Computed values

At the r²SCAN+rVV10 level, the ligand transfer F* + SiBr4 → Br* + SiFBr3, which hands Br to a top Zn atom (originally bonded to 5 F) on ZnF₂(110) (1.65 nm² surface cell) (remark: this method missed its lab check on barriers; a more strongly bound state lies off this path) shows an overall barrier including desorption (largest rise from any state to a later one) of 0.70 eV.
According to rev-vdW-DF2//r²SCAN+rVV10, the etch step *RuCl3 + *Cl → RuCl4(g) (the Ru is an adatom, and takes Cl from the terrace) on Ru(101̄0) + 1.1 Cl nm⁻² (terrace) (0.92 nm² surface cell) (remark: not checked against measurements; a structure isn't fully relaxed; its electronic state is in doubt; r2SCAN+rVV10's magnetism here may be an artefact; the open-shell product is less sure) has an overall barrier including desorption (largest rise from any state to a later one) of 8.19 eV.
According to BEEF-vdW on rescaled rev-vdW-DF2 geometries, B diffusion into the W(110) surface (boron at 1.8 atoms per nm², moving from its lowest energy minimum at depths up to 2.15 Å to its lowest at depths of 2.15 to 4.3 Å) (remark: not checked against measurements) has an effective barrier for the overall process, ZPE not included of 2.61 eV.
At the RPBE//r²SCAN+rVV10 level, the ligand transfer F* + SiBr4 → Br* + SiFBr3, which hands Br to a top Mg atom (originally bonded to 5 F) on MgF2(110) (1.58 nm² cell) (remark: r2SCAN+rVV10 missed its lab check on barriers; a more strongly bound state lies off this path) shows an overall barrier including desorption (largest rise from any state to a later one) of 1.05 eV.
At the RPBE on rescaled rev-vdW-DF2 geometries level, near-surface F out-diffusion in Rh(110) (F_sub → F_ads at 1.6 atoms nm⁻², minimum-energy sites, subsurface site taken within the first 2.15 Å) (remark: not checked against measurements; a host atom moved far off its site; the saddle leads to a state with a displaced host atom) shows an effective barrier for the overall process, ZPE not included of 0.32 eV.
At the ωB97M-V//r²SCAN+rVV10 with a CCSD(T) cluster correction level, the etch step (*O)2(*S)SiF + HF(g) + NH3(g) → (*O)(*S)SiF2 + *OH + NH3(g) (HF breaking the Si-O back bond, with NH3 as the proton's relay; S in place of one of the site's O neighbours) on SiO₂(101) (α-cristobalite) with a surface hydroxyl density of 4.9 nm⁻² in the form of single silanols (1.63 nm² surface cell) (remark: r2SCAN+rVV10 missed its lab check on barriers; a better way to the gas may need less; a higher saddle may lie on the way; the saddle covers only a later part of the step) shows an overall barrier including desorption (largest rise from any state to a later one) of 1.54 eV.
At the RPBE//r²SCAN+rVV10 level, the reaction O-H* + O-Mg(C5H5)* → (O)2Mg* + CpH (later ligand exchange; following O-H* + MgCp2 → O-Mg(C5H5)* + CpH; the grafted Mg is bonded to one O and one OH of the surface) on amorphous InGaZnO₄ surface bearing 6.9 OH groups per nm² (1.16 nm² surface cell) (remark: r2SCAN+rVV10 missed its lab check on barriers; may be largely strain; one patch of a glass that a learned potential made; the path ends above the lowest product, and the step's own rise may be far lower) shows an overall energy barrier including desorption (largest rise from any state to a later one) of 0.66 eV.
According to ωB97M-V//r²SCAN+rVV10, the ligand transfer F* + Al(C2H5)3 → C2H5* + AlF(C2H5)2, which hands C2H5 to a top Al atom (originally bonded to 5 F) on five-coordinate site of α-AlF₃(011̄2) (1.92 nm² surface cell) (remark: r2SCAN+rVV10 missed its lab check on barriers; a higher saddle may lie on the way; a lower path may exist; a more strongly bound state lies off this path; the product has a lower form) has an overall barrier including desorption (largest rise from any state to a later one) of 3.20 eV.